Computed values

* O-precovered Mo(110) (10.7 × 10¹⁴ O cm⁻²): H$_2$* → 2 H*, cell cross-section 1.12 nm^2: harmonic transition-state theory on r2SCAN+rVV10//rev-vdW-DF2 (remark: the same calculation in rev-vdW-DF2 missed its lab check on clean surfaces' barriers; the layer rearranges into a lower form than its reference; the layer has a lower arrangement that the search missed) log10 of the reverse rate coefficient in s⁻¹ per surface site at 300 °C, for unit coverages of the reacting species 5.6